compound  symmetry  case  theory  result  expt.
monoclinic PdPtS2 (100)  P2/m, #10  thickness t = 9.2 Å  DFT (PBE)  avg. NN distance rNN 2.300 Å; film thickness t from the outermost nuclear positions 7.502 Å; minimum interatomic distance 2.267 Å  -
trigonal TaMoS3Se  P3m1, #156  v(Ta)⁰, periodic cell with 24 atoms  rev-vdW-DF2  mean outward displacement of first-shell atoms from the defect site 0.042 Å; maximum host-atom displacement Δr_max 0.076 Å  -
cubic GaN  -  -  rSCAN  theoretical band gap 2.36 eV  band gap 3.3 eV (cubic)
monoclinic BiSbTe3  Cm, #8  -  PBE+D3(BJ)  a-axis length 14.99 Å; b-axis length 8.660 Å; lattice parameter c 11.20 Å; calculated density 7.281 g cm⁻³; avg. NN distance rNN 3.044 Å; angle between the a and c axes of the conventional cell 116.5 degrees  -